Formula & Symmetry & System & Theory & Remark & Result \\
\hline
Ga₂InSb₃ & I4̄m2 & - & optB88-vdW & doubtful: it includes the strain energy of another functional's geometry & E_f -0.12 eV/atom \\
CuCaN & P4₂/mmc & - & MACE-MPA-0 (machine-learned potential) & - & lowest optical phonon frequency at Γ (imaginary shown as negative) 86.12 cm⁻¹ \\
Sn₂GeSi₉ & P3m1 & - & r²SCAN-L & - & V/N 22.4 Å³/atom \\
strontium aluminum niobate & Fm3̄m & -1% biaxial strain in the (110) plane & DFT-PBEsol & - & lowest optical phonon frequency at Γ (imaginary shown as negative) -68.93 cm⁻¹; ⟨ε∞⟩ 4.641; mean long-wavelength refractive index 2.154 \\
PtS & P42/mmc & - & PET-OMat-S (machine-learned potential) & - & directionally averaged lattice thermal conductivity κL at 300 K 57.19 W m⁻¹ K⁻¹; lattice thermal conductivity perpendicular to the c axis at 300 K 57.34 W m⁻¹ K⁻¹; c-axis phonon thermal conductivity κph at T = 300 K 56.88 W m⁻¹ K⁻¹; isotropic average of the lattice thermal conductivity tensor at 300 K in the absence of isotopic disorder 59.69 W m⁻¹ K⁻¹ \\
ordered RbAgSe₀.₅Te₀.₅ & P6̄m2 & -3% biaxial strain in the (10-10) plane & DFT-HSE06 & without LO-TO splitting & highest optical phonon frequency at Γ 163 cm⁻¹ \\
GaCoMn₂ & F4̄3m & - & DFT (LDA) & doubtful & DOS within ~0.2 eV of EF 0.312 states/eV per atom; mean carrier speed at the Fermi energy 1.730 10⁵ m/s; spin polarization near the Fermi level 67.89 %; largest single-site spin moment (m_max) 2.208 Bohr magnetons \\
CsHO & Cmc2₁ & +1.5% biaxial strain in the (001) plane & evGW0@r²SCAN & - & computed VBM–CBM gap 6.43 eV \\
Te₂As₂S & R3̄m & - & rVV10 & - & elastic modulus C33 42.51 GPa; elastic modulus C44 17.36 GPa; ν (Hill average) 0.251 \\
Zn₂BeCdO₄ & I4̄2m & - & DFT-PBEsol & - & computed smallest direct gap 1.038 eV \\
Pt₁₀RhIr & I4/mmm & at 4.5 GPa & DFT-PBEsol & - & DOS within ~0.4 eV of EF 1.434 states/eV per atom \\
W₂Ti₂C₃ & C2/m & - & DFT-HSE06 & - & E_f -0.62 eV/atom \\
LuSc3S4F4 & I4mm & +2.25% biaxial strain in the (110) plane, other dimensions held & DFT-r2SCAN & - & strain energy Es 11.67 meV per atom; mean in-plane normal stress in the tension-positive convention 5.448 GPa \\
Pd₃V & Pm3̄m & +1.6% biaxial strain in the (111) plane & MEAM (force field) & not the ground state & strain energy Es 7.448 meV per atom; mean in-plane normal stress in the tension-positive convention 4.892 GPa \\
PbFrF₃ & Pm3̄m & - & DFT-HSE06 & - & computed VBM–CBM gap 3.88 eV \\
Cu₂MgSiTe₃Se & Cm & - & r²SCAN0 & - & computed VBM–CBM gap 2.58 eV \\
Al₄Ru₅W & P4/mmm & - & SevenNet-l3i5 (machine-learned potential) & - & G_VRH 62.84 GPa; Hill Young's modulus EH 168.1 GPa; elastic modulus C11 237.8 GPa; elastic modulus C12 135.3 GPa; elastic modulus C13 130.2 GPa; elastic modulus C33 284.3 GPa \\
ordered Zn₁.₅Cd₀.₅OS & C2 & +3% biaxial strain in the (001) plane & DFT-r2SCAN & doubtful & static dielectric constant κ 10.6 \\
BaSrNb2O6 & Fm-3m & at 7.5 GPa & DFT-r2SCAN & - & lowest optical phonon frequency at Γ (imaginary shown as negative) 70.93 cm⁻¹ \\
In₂ZnS₂Se₂ & P1 & at 8 GPa & SCAN0 & - & computed VBM–CBM gap 3.19 eV \\
WTi & Amm2 & - & DFT-HSE06 & - & DOS within ~0.2 eV of EF 0.695 states/eV per atom \\
TaNiP₂ & P6₃/mmc & - & DFT-PBEsol & - & V/N 13.7 Å³/atom \\
In₃Zr₄ & P6/mmm & - & MS0 & - & E_f -0.41 eV/atom \\
ordered HfGeSe₀.₅S₀.₅ & P4mm & - & r²SCANh & - & V/N 17.9 Å³/atom \\